DFT results

[WC] Sc2RuFeO6 (scandium ruthenium iron oxide) (space group R3, #146): enthalpy of formation = -2.5 eV atom⁻¹
[MS2] ZrGeO4 (space group Cmmm, #65) (remark: doubtful: it includes the strain energy of another functional's geometry): enthalpy of formation = -2.6 eV atom⁻¹
[PET-OMat-S (machine-learned potential)] Mn3ZnN (space group Pm-3m): enthalpy of formation = -0.3 eV atom⁻¹
[PET-MAD-S 1.6 (machine-learned potential)] InLi3H8N4 (space group I-4, #82): enthalpy of formation = -0.4 eV atom⁻¹
[LDA] TiNbCSi (space group R3m, #160) (remark: doubtful: it includes the strain energy of another functional's geometry): enthalpy of formation = -0.6 eV atom⁻¹
[revPBE] LiCaBi intermetallic (space group F-43m, #216): enthalpy of formation = -0.7 eV atom⁻¹
[RPBE] ordered Ga0.5Al0.5N (space group P3m1, #156): enthalpy of formation = -0.7 eV atom⁻¹
[SCAN] LaBiN2Br2 (space group Pmm2, #25) (remark: doubtful: it includes the strain energy of another functional's geometry): enthalpy of formation = -0.5 eV atom⁻¹
[revTPSS] Pd2Si (space group P63/mmc) (remark: doubtful: it includes the strain energy of another functional's geometry): enthalpy of formation = -0.6 eV atom⁻¹ [observed: Pd2Si (P-62m): formation enthalpy = -240 kJ/mol (298 K)]
[r2SCAN] In3B2P2As3 (space group R3m, #160): enthalpy of formation = 0.0 eV atom⁻¹
[PBE+U] TlCr5O8 (thallium chromium oxide) (space group Pmna, #53): enthalpy of formation = -1.9 eV atom⁻¹
[r2SCAN] GaB2P3 (space group P3m1, #156): enthalpy of formation = -0.2 eV atom⁻¹